Crystal & Case & Theory & Remark & 0 K bond dissociation energy [eV] \\
\hline
reaction AsF$_2$Cl(g) → AsFCl(g) + F(g) & - & PBE0-D3(BJ)//ωB97X-D3(BJ) & not checked against measurements & 4.60 \\
reaction HfCl$_3$(g) → HfCl$_2$(g) + Cl(g) & - & CCSD(T)//ωB97X-D3(BJ) & not checked against measurements; spin-contaminated & 5.10 \\
gas-phase dissociation Mo(cod)(CO)3 → Mo(CO)3 + cod & cod: 1,5-cyclooctadiene & r²SCAN-D4//ωB97X-D3(BJ) & not checked against measurements & 2.39 \\
reaction CoF$_2$(NH$_2$)(g) → CoF(NH$_2$)(g) + F(g) & - & ωB97M-V//ωB97X-D3(BJ) & not checked against measurements & 3.32 \\
the gas-phase dissociation SnF2Br → SnFBr + F & - & r²SCAN-D4//ωB97X-D3(BJ) & not checked against measurements & 3.01 \\
dissociation of gaseous Au(OH) into Au and OH & - & PBE0-D3(BJ)//ωB97X-D3(BJ) & not checked against measurements & 2.25 \\
gas-phase dissociation ZnMe2(NH3) → ZnMe2 + NH3 & - & r²SCAN-D4//ωB97X-D3(BJ) & not checked against measurements & 0.29 \\
the gas-phase dissociation P(OEt) → P + OEt & - & PBE0-D3(BJ)//ωB97X-D3(BJ) & not checked against measurements; a structure keeps a stray imaginary mode & 3.21 \\
gas-phase dissociation NsBu2 → CH3CHNCH(CH3)CH2CH3 + C2H5 & parent molecule: di-sec-butylaminyl radical & ωB97M-V//ωB97X-D3(BJ) & not checked against measurements & 0.76 \\
gas-phase dissociation TiCl3(OMe) → TiCl2(OMe) + Cl & - & CCSD(T)//ωB97X-D3(BJ) & not checked against measurements; some of this molecule's thresholds have a large triples correction & 4.10 \\
the gas-phase dissociation Ru(CO)3(CNMe) → Ru(CO)3 + CNMe & CNMe: methyl isocyanide & PBE0-D3(BJ)//ωB97X-D3(BJ) & not checked against measurements & 2.09 \\
gas-phase dissociation HfCl3(NEt2) → HfCl2(NEt2) + Cl & - & r²SCAN-D4//ωB97X-D3(BJ) & not checked against measurements & 5.32 \\
gas-phase dissociation GeHMeCl → GeHCl + CH3 & - & B2GP-PLYP-D3(BJ)//ωB97X-D3(BJ) & not checked against measurements & 1.76 \\
gas-phase dissociation SnMeEt → SnMe + C2H5 & - & ωB97M-V//ωB97X-D3(BJ) & not checked against measurements & 2.15 \\
gas-phase dissociation AsH(iPr) → AsH + iPr & - & r²SCAN-D4//ωB97X-D3(BJ) & not checked against measurements & 2.12 \\
the gas-phase dissociation GeHBr2 → GeBr2 + H & - & PBE0-D3(BJ)//ωB97X-D3(BJ) & not checked against measurements & 1.35 \\
the gas-phase dissociation Co(CO)2(NO)(NH3) → Co(CO)(NO)(NH3) + CO & - & PBE0-D3(BJ)//ωB97X-D3(BJ) & not checked against measurements & 1.27 \\
cleavage of the AlCl–NCO bond in gas-phase AlCl(NCO) & - & B2GP-PLYP-D3(BJ)//ωB97X-D3(BJ) & not checked against measurements & 3.30 \\
the gas-phase dissociation MoHF4 → MoF4 + H & - & B2GP-PLYP-D3(BJ)//ωB97X-D3(BJ) & not checked against measurements & 1.70 \\
the gas-phase dissociation HfMeF3 → HfMeF2 + F & - & ωB97M-V//ωB97X-D3(BJ) & not checked against measurements & 7.13 \\
reaction CH$_2$Cl$_2$(g) → CH$_2$Cl(g) + Cl(g) & - & ωB97M-V//ωB97X-D3(BJ) & not checked against measurements & 3.36 \\
gas-phase dissociation SiH3CH2SiH2Me → SiH2Me + CH2SiH3 & parent molecule: 1,3-disilabutane & PBE0-D3(BJ)//ωB97X-D3(BJ) & not checked against measurements & 3.66 \\
the gas-phase dissociation TaF4(OSiMe3) → TaF4 + OSiMe3 & - & B2GP-PLYP-D3(BJ)//ωB97X-D3(BJ) & not checked against measurements & 5.68 \\
gas-phase dissociation GeMe → Ge + CH3 & - & ωB97M-V//ωB97X-D3(BJ) & not checked against measurements; an atom's spin-orbit lowering may be too small & 2.61 \\
the gas-phase dissociation SiHFI2 → SiFI2 + H & - & B2GP-PLYP-D3(BJ)//ωB97X-D3(BJ) & not checked against measurements & 3.62 \\
reaction FNO(g) → NF(g) + O(g) & - & ωB97M-V//ωB97X-D3(BJ) & not checked against measurements & 5.78 \\
gas-phase dissociation HfCl3(NEt2) → HfCl3 + NEt2 & - & PBE0-D3(BJ)//ωB97X-D3(BJ) & not checked against measurements & 4.11 \\
the gas-phase dissociation BMe2(OH) → BMe2 + OH & - & PBE0-D3(BJ)//ωB97X-D3(BJ) & not checked against measurements & 6.20 \\
the gas-phase dissociation SnCl2I2 → SnCl2I + I & - & PBE0-D3(BJ)//ωB97X-D3(BJ) & not checked against measurements & 2.34 \\
reaction AsOCl$_3$(g) → AsOCl$_2$(g) + Cl(g) & - & r²SCAN-D4//ωB97X-D3(BJ) & not checked against measurements & 2.74 \\
reaction P(O)H(g) → PO(g) + H(g) & - & PBE0-D3(BJ)//ωB97X-D3(BJ) & not checked against measurements & 2.68 \\
gas-phase dissociation GeCl3(NHMe) → GeCl3 + NHMe & - & ωB97M-V//ωB97X-D3(BJ) & not checked against measurements & 3.29 \\